Computed values

Task: estimate the r2SCAN+SOC result for AuCa2Ge2 (010) in C2/m (6.6 Å slab) (remark: doubtful: it includes the strain energy of another functional's geometry).
Answer: surface energy 1.13 J/m²

Q: What does MS-PBEl give for a 2D form of ZrHfS2Te2 in C2/m (layer number N = 1)?
A: The work function is 4.94 eV.

Task: estimate the PBEsol result for InCu2Au3 in Cmmm.
Answer: calculated band gap 0.00 eV

Task: estimate the HISS result for a 2D form of MnS2O6F2 in P-3 (layer number N = 1).
Answer: electron effective mass 0.64 electron masses

Task: estimate the HSE06 result for CsBr2 (110) in I4/mmm (6.9 Å slab).
Answer: calculated smallest direct gap 3.319 eV

Task: estimate the r2SCAN result for a neutral strontium vacancy defect (Vac(Sr)) in MnCuSrSe3 in P21/m (24 atoms/cell).
Answer: mean outward shift of the defect site's first shell of neighbours 0.026 Å and largest shift of a host atom 0.128 Å

Task: estimate the HSE06 result for MoSi2-type Au2Al in I4/mmm.
Answer: calculated band gap 0.00 eV
In experiments on Au2Al (phase not stated), the band gap is 0 eV (metallic, no gap).

Task: estimate the r2SCAN+D3(BJ)-ATM+SOC result for a neutral carbon vacancy defect (Vac(C)) (next to 6 Hf) in Zr2Hf3C4N in R-3m (30 atoms per supercell, pure elements as reference) (remark: doubtful: it includes the strain energy of another functional's geometry).
Answer: formation energy 1.69 eV

Task: estimate the PET-OMAD-S (machine-learned potential) result for Ru2WTa3 (001) in Imma (6.7 Å slab).
Answer: surface energy 3.01 J/m²

Q: What does HSE06 give for ZnAuSrSi2 in I-4m2?
A: The density of states within about 0.2 eV of the Fermi level is 0.197 states/eV per atom.

Task: estimate the r2SCAN+D3(BJ) result for a sheet of TaSn3S8 in C2/m (2 layers).
Answer: density of states within about 0.2 eV of the Fermi level 0.142 states/eV per atom

Q: What does HSE06 give for ZnFrI3 (110) in Cmc21 (14.5 Å slab)?
A: The ionization energy is 6.26 eV.

Q: What does r2SCAN give for Cd4STe3 in Cm?
A: The volume is 32.7 Å³ per atom.

Q: What does SCAN+rVV10 give for a neutral hydrogen interstitial (H(i)) in Mg4SrBa in F-43m (24 atoms/cell)?
A: The density of states within about 0.4 eV of the Fermi level is 0.729 states/eV per atom.

Q: What does vdW-DF3-opt2 give for a bismuth atom occupying a tin lattice site (Bi(Sn)) (next to 4 In, 6 Mg and 2 Sn) in Sn3In2Mg3 in P-1 (substituted fraction x = 1/12)?
A: The density of states within about 0.4 eV of the Fermi level is 0.428 states/eV per atom.

Q: What does r2SCAN give for CoIr2Mo in I4/mmm?
A: The formation energy is -0.20 eV per atom.

Q: What does PBEsol give for PdCu5TiY in Pmm2?
A: The volume is 14.4 Å³ per atom.

Q: What does PBEsol give for a neutral Sn interstitial in Hf3Zr3MnSn2 in P31m (27-atom cell, from the pure elements)?
A: The formation energy is 2.96 eV.

Q: What does r2SCAN give for AuPdTi3Zr in I4/mmm?
A: The volume is 17.5 Å³ per atom.

Q: What does BEEF-vdW give for a neutral tantalum vacancy defect (Vac(Ta)) (site 1 of 2) in Nb2Ta3C5 in Immm (50 atoms/cell)?
A: The density of states within about 0.4 eV of the Fermi level is 0.309 states/eV per atom.

Q: What does PBEsol+DMFT give for a phosphorus atom occupying a selenium lattice site (P(Se)) (3-fold site) in CuBSe2 in C2/m (substituted fraction x = 1/16)?
A: The largest lasting moment of a d shell in the paramagnet is 0.015 μB and the largest instantaneous moment of a d shell is 0.480 μB.

Task: estimate the PET-OMAD-S (machine-learned potential) result for Pb substituting for Cr in Cr in Im-3m (1 in 32).
Answer: substitution energy 3.22 eV

Task: estimate the optB88-vdW result for AlPtLa in Pnma.
Answer: density of states within about 0.4 eV of the Fermi level 0.535 states/eV per atom

Task: estimate the r2SCAN+rVV10 result for Rb substituting for K (12-fold site) in K3CrO8 in I-42m (1 in 6).
Answer: calculated widest gap near the Fermi level 2.500 eV and calculated gap between filled and empty levels 2.500 eV

Q: What does r2SCAN+SOC give for a hafnium atom occupying a zirconium lattice site (Hf(Zr)) in FeMnZrP2 in I-4m2 (substituted fraction x = 1/5)?
A: The substitution energy is 0.34 eV.

Task: estimate the HSEsol result for B20 PtAl in P213.
Answer: density of states within about 0.4 eV of the Fermi level 0.178 states/eV per atom

Task: estimate the GAM result for neutral tin on the hafnium site (Sn(Hf)) (next to 3 S and 3 Se) in SnHf2S4Se2 in P3m1 (36 atoms per supercell, pure elements as reference) (remark: doubtful: it includes the strain energy of another functional's geometry).
Answer: formation energy 2.88 eV

Task: estimate the PBEsol result for PtPd5ScMg in I212121.
Answer: density of states within about 0.4 eV of the Fermi level 0.832 states/eV per atom and energy of mixing from MgScPd6 and MgScPt6 in the P4/mmm structure -2.182 meV/atom

Task: estimate the GW (G0W0 from HSE06) result for GaYO3 in C2/c.
Answer: calculated widest gap near the Fermi level 5.920 eV and calculated gap between filled and empty levels 5.920 eV

Q: What does PBEsol give for Al8CuPtIr2 in P422?
A: The density of states within about 0.4 eV of the Fermi level is 0.436 states/eV per atom.

Task: estimate the DD-r2SCANH result for a neutral manganese vacancy defect (Vac(Mn)) in MnCsBr3 in P63/mmc (30 atoms/cell) (remark: not the ground state).
Answer: calculated widest gap near the Fermi level 3.446 eV, calculated gap between filled and empty levels 1.846 eV, net spin moment of the cell 23 μB and largest spin moment on one atom 4.601 μB

Task: estimate the PBEsol result for a scandium atom occupying a gadolinium lattice site (Sc(Gd)) in M-type TaGdO4 (substituted fraction x = 1/4).
Answer: lattice constant a 6.925 Å, lattice constant b 10.89 Å, lattice constant c 5.030 Å, mean distance from the doped site to its 8 nearest neighbours 2.279 Å and change in volume per atom -3.179 %